{"formula": "hydroxylated m-ZrO2(-111) with 4.5 bridging OH/nm²", "case": "H2O adsorbed on a full inhibitor layer of butanethiol (bound by BuSH + OH* → C4H9S* + H2O; 3.0 per nm²), 1.33 nm² cell", "xc": "transition-state theory on optB88-vdW//r2SCAN+rVV10", "remark": "r2SCAN+rVV10 missed its lab check on layers' densities and losses", "Arrhenius activation energy of molecular desorption (250 °C) [eV]": 0.76, "log10 of the rate constant of molecular desorption in s⁻¹ (150 °C)": 7.3, "log10 of the rate constant of molecular desorption in s⁻¹ (250 °C)": 9.0, "log10 of the rate constant of molecular desorption in s⁻¹ (350 °C)": 10.2, "log10 of the rate constant of molecular desorption in s⁻¹ (450 °C)": 11.0}
{"formula": "TiN (100), bare", "case": "tricarbonyl(1,3-cyclohexadiene)ruthenium adsorbed on a full inhibitor layer of bis(dimethylamino)dimethylsilane (bound by SiMe2(NMe2)2 → SiC4H12N* + C2H6N*; 1.1 per nm²), less one molecule per cell,, 1.78 nm² cell", "xc": "transition-state theory on optB88-vdW//r2SCAN+rVV10", "remark": "not checked against measurements; with estimated vibrations", "Arrhenius activation energy of molecular desorption (250 °C) [eV]": 1.12, "log10 of the rate constant of molecular desorption in s⁻¹ (150 °C)": 5.8, "log10 of the rate constant of molecular desorption in s⁻¹ (250 °C)": 8.4, "log10 of the rate constant of molecular desorption in s⁻¹ (350 °C)": 10.1}